First-principles data

crystal & space group & functional & result \\
\hline
Co3 Si4 Zr2 & Cmce & DFT (r2SCAN) & closest Co–Si contact distance 2.29 angstrom; closest Zr–Si contact distance 2.76 angstrom \\
Zr2TiNiPd3As4 & Pm & DFT (r2SCAN) & closest Ni–As contact distance 2.37 angstrom; closest Pd–As contact distance 2.46 angstrom; closest Zr–As contact distance 2.60 angstrom; closest Ti–As contact distance 2.66 angstrom \\
Cl6 Na1 O2 Re2 & Immm & r2SCAN+rVV10 & closest Re–O contact distance 1.85 angstrom; closest Re–Cl contact distance 2.37 angstrom; closest Na–Cl contact distance 2.97 angstrom \\
Br2 F2 Fe1 & Cmmm & r2SCAN+U+rVV10 & closest Fe–F contact distance 1.94 angstrom; closest Fe–Br contact distance 2.55 angstrom \\
Br1 Cl4 Ta1 & P-1 & r2SCAN+rVV10 & closest Ta–Cl contact distance 2.26 angstrom; closest Ta–Br contact distance 2.70 angstrom \\
Zr2W4Zn3C3 & C2/c & DFT (r2SCAN) & closest W–C contact distance 2.06 angstrom; closest Zr–C contact distance 2.33 angstrom; minimum Zn–Zn interatomic distance 2.67 angstrom \\
MoCrIr2 & I4/mmm & DFT (r2SCAN) & closest Cr–Ir contact distance 2.71 angstrom; closest Mo–Ir contact distance 2.71 angstrom \\
Ga3 Hf2 Ni1 & Cm & DFT (r2SCAN) & closest Ni–Ga contact distance 2.35 angstrom; closest Hf–Ga contact distance 2.81 angstrom \\
Mn2P (dimanganese phosphide) & Pnma & DFT (r2SCAN) & closest Mn–P contact distance 2.26 angstrom \\
Ag2MnF6 & C2/m & r2SCAN+U & closest Mn–F contact distance 1.82 angstrom; closest Ag–F contact distance 2.39 angstrom \\
O13 P3 W2 & P21/c & r2SCAN+U & closest P–O contact distance 1.48 angstrom; closest W–O contact distance 1.68 angstrom \\
As2 In1 Na1 Sr1 & C2/m & r2SCAN+rVV10 & closest In–As contact distance 2.69 angstrom; closest Na–As contact distance 2.87 angstrom; closest Sr–As contact distance 3.12 angstrom \\
Fr2RbLaF6 & Fm-3m & DFT (r2SCAN) & closest La–F contact distance 2.31 angstrom; closest Rb–F contact distance 2.68 angstrom; closest Fr–F contact distance 3.53 angstrom \\
Al1 Pd4 Pt4 & I4/mmm & DFT (r2SCAN) & minimum Pt–Pt interatomic distance 2.70 angstrom; closest Pd–Al contact distance 2.72 angstrom \\
Al8 Co4 Hf1 & I4/mmm & DFT (r2SCAN) & closest Co–Al contact distance 2.45 angstrom; closest Hf–Al contact distance 2.81 angstrom \\
Co1 Sb2 Ti4 & I4/mcm & DFT (r2SCAN) & minimum Co–Co interatomic distance 2.42 angstrom; closest Ti–Co contact distance 2.52 angstrom; closest Ti–Sb contact distance 2.83 angstrom \\
AgAuIn2 & Amm2 & DFT (r2SCAN) & closest Ag–In contact distance 2.82 angstrom; closest Au–In contact distance 2.83 angstrom \\
Ca1 Fe1 Ge1 & P4/nmm & DFT (r2SCAN) & closest Fe–Ge contact distance 2.52 angstrom; closest Ca–Ge contact distance 3.07 angstrom \\
Ga3 Nb1 Ti4 & I4/mcm & DFT (r2SCAN) & minimum Ga–Ga interatomic distance 2.52 angstrom; minimum Nb–Nb interatomic distance 2.52 angstrom; closest Ti–Ga contact distance 2.68 angstrom \\
NaZnAsO4·2H2O & P-1 & DFT (r2SCAN) & closest H–O contact distance 0.97 angstrom; closest As–O contact distance 1.67 angstrom; closest Zn–O contact distance 1.93 angstrom; closest Na–O contact distance 2.28 angstrom \\
Ba1 Ca1 Ga2 Si2 & P63/mmc & DFT (r2SCAN) & closest Ga–Si contact distance 2.41 angstrom; closest Ca–Si contact distance 3.19 angstrom; closest Ba–Ga contact distance 3.45 angstrom \\
S1 Te1 Zr1 & Pm & r2SCAN+rVV10 & closest Zr–S contact distance 2.60 angstrom; closest Zr–Te contact distance 2.95 angstrom \\
Ga1 In2 & C2/m & DFT (r2SCAN) & minimum In–In interatomic distance 3.05 angstrom; closest In–Ga contact distance 3.08 angstrom \\
B2 Mg1 Nb2 Ru5 & P4/mbm & DFT (r2SCAN) & closest Ru–B contact distance 2.15 angstrom; closest Nb–B contact distance 2.59 angstrom; closest Mg–Ru contact distance 2.61 angstrom \\